DFT results

compound; case; theory; remark; result
an O vacancy with added N near the interface of SiO2 on Si(001) (model 3); 0.3 Å into the Si from interface 1; HSE06; "one site in one model; includes a wider rearrangement of the stack; its depth differs with its charge; this method missed its lab check"; E(+1/-1) − E_V, with E_V of Si 0.56 eV
complex of one oxygen vacancy and 2 hydrogen atoms near the interface of HfO2 on Si(001); located 6.5 Å into the amorphous HfO2 film from interface 1, the upper (001) silicon surface; r²SCAN; "one site in one model; the same calculation in HSE06 missed its lab check"; E(+2/0) − E_V, with E_V of Si 0.67 eV
Pt on Si's site with added H near the interface of Si4O5N2 on Si(001); 3.4 Å into the Si from interface 1; r²SCAN; "one site in one model; one charge is only metastable; not checked against measurements"; E(-1/-2) − E_V, with E_V of Si 1.09 eV
a Si vacancy near the interface of HfO2/SiO2 on Si(110); 6.5 Å into the Si from interface 1, the upper (110) face of Si against SiO2, at a site bonded to 4 Si; HSE06; "one site in one model; a nearby site is lower; a lower state of another sort isn't counted; this method missed its lab check"; "E(-1/-2) − E_V, with E_V of Si 0.95 eV; E_c − E(-1/-2), Si 0.18 eV; (-1/-2) charge transition level above the VBM of amorphous SiO2 4.50 eV; trap level (-1/-2) below E_C of a-SiO2 2.97 eV; (-1/-2) charge transition level above the VBM of amorphous HfO2 3.82 eV; trap level (-1/-2) below E_C of a-HfO2 1.73 eV"
N on Si's site with added H near the interface of Si3N4 on Si(001); 2.1 Å into the Si from interface 1; HSE06; "one site in one model; one charge is only metastable; includes a wider rearrangement of the stack; its depth differs with its charge; this method missed its lab check"; "E(0/-1) − E_V, with E_V of Si 1.60 eV; E(-1/-2) − E_V, with E_V of Si 1.87 eV"
H-decorated V_O near the interface of Hf0.5Zr0.5O2/SiO2/Si(001); first SiO2/Hf0.5Zr0.5O2 interface (no. 2), 0.1 Å into the amorphous Hf0.5Zr0.5O2; HISS; "one site in one model; one charge is only metastable; the passivant doesn't stay bonded at the defect; includes a wider rearrangement of the stack; its depth differs with its charge; the same calculation in HSE06 missed its lab check"; "E(+1/0) − E_V, with E_V of Si 2.12 eV; E(+1/-1) − E_V, with E_V of Si 1.76 eV"
Si vacancy near the interface of a ZrO2/SiO2 stack on Si(001); in Si, d = 1.7 Å from interface 1 (top Si(001) face/SiO2), site CN = 4 (Si); HISS; "one site in one model; one charge is only metastable; a nearby site is lower; a lower state of another sort isn't counted; includes a wider rearrangement of the stack; not converged with the cell's size; the same calculation in HSE06 missed its lab check"; E(-1/-2) − E_V, with E_V of Si 1.53 eV
an O vacancy near the interface of Al2O3 on Si(001); 5.3 Å into the amorphous Al2O3 from interface 2, the lower (001) face of Si against Al2O3, at a site bonded to 3 Al; HISS; "one site in one model; a metastable level in HSE06; the same calculation in HSE06 missed its lab check"; E(+1/0) − E_V, with E_V of Si 0.71 eV